DFT results

MoWSi$_{4}$(100) surface in Cmmm, 9.0 Å thin film; GGA-PBEsol; E$_{surf}$: 2.5 J m⁻²
ScAlN2 in P4/mmm, (110) surface, 10.7 Å film; PET-MAD-S 1.6+D3(BJ) (machine-learned potential); E$_{surf}$: 1.6 J m⁻²
CuPt-ordered GaAlAs2 in R3m, (11-20) surface, 8.0 Å film; PET-OMAD-S+D3(BJ) (machine-learned potential); E$_{surf}$: 1.0 J m⁻²
MgZnHgTe$_{3}$(100) surface in Imm2, 8.9 Å thin film; PET-OMAD-S (machine-learned potential); E$_{surf}$: 0.3 J m⁻²
InAl$_{2}$As$_{3}$(11-20) surface in P3m1, 8.2 Å thin film; GGA-PBEsol; E$_{surf}$: 0.7 J m⁻²
MoGeSi(110) surface in C2/m, 9.0 Å thin film; r²SCAN (remark: doubtful: it includes the strain energy of another functional's geometry); E$_{surf}$: 2.0 J m⁻²
Ru$_{3}$Co(100) surface in Imm2, 8.0 Å thin film; GGA-PBEsol; E$_{surf}$: 3.5 J m⁻²
M'-YTaO4 in P2/c, (010) surface, 5.4 Å film; LDA (remark: doubtful: it includes the strain energy of another functional's geometry); E$_{surf}$: 1.0 J m⁻²
MgZnO$_{2}$(010) surface in C2/m, 4.5 Å thin film; rigid-ion Morse (force field); E$_{surf}$: 2.0 J m⁻²
Sc$_{2}$AlN$_{3}$(010) surface in Immm, 4.5 Å thin film; GGA-PBE; E$_{surf}$: 1.0 J m⁻²
In$_{2}$CS(11-20) surface in R3m, 7.7 Å thin film; rev-vdW-DF2 (remark: doubtful: it includes the strain energy of another functional's geometry); E$_{surf}$: 0.9 J m⁻²
TiSi (titanium monosilicide) in Cmmm, (010) surface, 10.5 Å thin film; GGA-PBE; E$_{surf}$: 1.1 J m⁻²
HfVO$_{4}$(010) surface in Cmmm, 6.7 Å thin film; PET-OMat-S (machine-learned potential); E$_{surf}$: 0.7 J m⁻²
Al$_{4}$GeO$_{8}$(001) surface in C2/m, 15.1 Å thin film; MACE-MPA-0 (machine-learned potential); E$_{surf}$: 1.3 J m⁻²
GeSi$_{2}$N$_{4}$(010) surface in P2$_{1}$/m, 4.5 Å thin film; SevenNet-0 (machine-learned potential); E$_{surf}$: 2.4 J m⁻²
Sn$_{2}$CGe(11-20) surface in P3m1, 3.9 Å thin film; GGA-PBE; E$_{surf}$: 0.4 J m⁻²
Al$_{3}$InAsSb$_{3}$(11-20) surface in R3m, 8.7 Å thin film; GGA-PBEsol; E$_{surf}$: 0.8 J m⁻²
In$_{2}$PSb(11-20) surface in R3m, 8.8 Å thin film; GGA-PBEsol; E$_{surf}$: 0.4 J m⁻²
In$_{3}$Ga$_{2}$As$_{5}$(100) surface in I-4m2, 4.3 Å thin film; GGA-PBE; E$_{surf}$: 0.4 J m⁻²
Y$_{3}$Ru(010) surface in Pnma, 4.5 Å thin film; PET-OMat-S (machine-learned potential); E$_{surf}$: 0.8 J m⁻²
Cd$_{2}$SSe(11-20) surface in P3m1, 4.3 Å thin film; PET-OMat-S (machine-learned potential); E$_{surf}$: 0.2 J m⁻²
InGaO$_{3}$ II(10-10) surface, 8.6 Å thin film; GGA-PBEsol; E$_{surf}$: 1.0 J m⁻²
VTiSi2 in Cmmm, (010) surface, 8.4 Å film; GGA-PBEsol; E$_{surf}$: 1.5 J m⁻²
TaAl in P4/mmm, (110) surface, 11.9 Å film; GGA-PBE (remark: doubtful: it includes the strain energy of another functional's geometry); E$_{surf}$: 2.0 J m⁻²